{"compound": "Fd-3m C(111)/F-43m YNiSb(110) junction, lattice match 2", "method": "r²SCAN+rVV10 with HSE06 band edges", "valence band offset ΔEv (positive if lower in YNiSb) [eV]": -1.14, "conduction band offset ΔEc (positive if lower in YNiSb) [eV]": 3.76}
{"compound": "P-3m1 La2O2S(0001)/I-42d CuInSe2(101) junction", "method": "r²SCAN+rVV10 with HSE06 band edges", "valence band offset ΔEv (positive if lower in CuInSe2) [eV]": -1.15, "conduction band offset ΔEc (positive if lower in CuInSe2) [eV]": 2.19}
{"compound": "P63/mmc MoSe2(0001) on R-3m Bi2Te2Se(0001)", "method": "r²SCAN+rVV10 with HSE06 band edges", "valence band offset ΔEv (positive if lower in Bi2Te2Se) [eV]": 0.0992, "conduction band offset ΔEc (positive if lower in Bi2Te2Se) [eV]": 1.20}
{"compound": "Fm-3m Xe(100) on F-43m YPtSb(100)", "method": "r²SCAN+rVV10 with HSE06 band edges", "valence band offset ΔEv (positive if lower in YPtSb) [eV]": -4.81, "conduction band offset ΔEc (positive if lower in YPtSb) [eV]": 1.52}
{"compound": "F-43m SiGe(110)/Pm-3m KZnF3(110) junction", "method": "r²SCAN+rVV10 with HSE06 band edges", "valence band offset ΔEv (positive if lower in KZnF3) [eV]": 4.43, "conduction band offset ΔEc (positive if lower in KZnF3) [eV]": -0.939}
{"compound": "P-3m1 CaCd2P2(10-11)/P6_3mc ZnO(10-10) junction", "method": "r²SCAN+rVV10 with HSE06 band edges", "valence band offset ΔEv (positive if lower in ZnO) [eV]": 2.12, "conduction band offset ΔEc (positive if lower in ZnO) [eV]": 1.21}
{"compound": "P63/mmc ScAl3C3(0001) on Fd-3m ZnGa2O4(111)", "method": "r²SCAN+rVV10 with HSE06 band edges", "valence band offset ΔEv (positive if lower in ZnGa2O4) [eV]": 4.27, "conduction band offset ΔEc (positive if lower in ZnGa2O4) [eV]": 0.576}
{"compound": "P-3m1 MgCl2(0001)/R-3m RbNdO2(0001) junction", "method": "r²SCAN+rVV10 with HSE06 band edges", "remark": "4f levels left out", "valence band offset ΔEv (positive if lower in RbNdO2) [eV]": -6.26, "conduction band offset ΔEc (positive if lower in RbNdO2) [eV]": -4.05}
{"compound": "P4_2/mnm TiO2(101)/Cmc2_1 Mg2PN3(100) junction, lattice match 2", "method": "r²SCAN+rVV10 with HSE06 band edges", "valence band offset ΔEv (positive if lower in Mg2PN3) [eV]": -0.648, "conduction band offset ΔEc (positive if lower in Mg2PN3) [eV]": -2.42}
{"compound": "F-43m GaAs(110)/R-3m CdCN2(11-20) junction", "method": "r²SCAN+rVV10 with HSE06 band edges", "valence band offset ΔEv (positive if lower in CdCN2) [eV]": 1.51, "conduction band offset ΔEc (positive if lower in CdCN2) [eV]": -0.781}
{"compound": "Fm-3m K2O(111)/P6_3/mmc MoSe2(0001) junction", "method": "r²SCAN+rVV10 with HSE06 band edges", "valence band offset ΔEv (positive if lower in MoSe2) [eV]": 0.443, "conduction band offset ΔEc (positive if lower in MoSe2) [eV]": 2.26}
{"compound": "P-3m1 Tm2O2S(0001)/Fm-3m SrSe(100) junction", "method": "r²SCAN+rVV10 with HSE06 band edges", "remark": "4f levels left out", "valence band offset ΔEv (positive if lower in SrSe) [eV]": -0.592, "conduction band offset ΔEc (positive if lower in SrSe) [eV]": 0.600}
{"compound": "Pna2_1 ZnCl2(110)/Fd-3m Si(111) junction, lattice match 4", "method": "r²SCAN+rVV10 with HSE06 band edges", "valence band offset ΔEv (positive if lower in Si) [eV]": -3.37, "conduction band offset ΔEc (positive if lower in Si) [eV]": 1.09}
{"compound": "Pnma SrH2(001)/P6_3/mmc MoSe2(0001) junction", "method": "r²SCAN+rVV10 with HSE06 band edges", "valence band offset ΔEv (positive if lower in MoSe2) [eV]": 0.124, "conduction band offset ΔEc (positive if lower in MoSe2) [eV]": 2.93}
{"compound": "R-3c Ga2O3(0001)/R-3c TeO3(0001) junction", "method": "r²SCAN+rVV10 with HSE06 band edges", "valence band offset ΔEv (positive if lower in TeO3) [eV]": 0.363, "conduction band offset ΔEc (positive if lower in TeO3) [eV]": 1.85}
{"compound": "Pnma SrZrO3(001)/F-43m ScNiSb(110) junction", "method": "r²SCAN+rVV10 with HSE06 band edges", "valence band offset ΔEv (positive if lower in ScNiSb) [eV]": -4.03, "conduction band offset ΔEc (positive if lower in ScNiSb) [eV]": 0.917}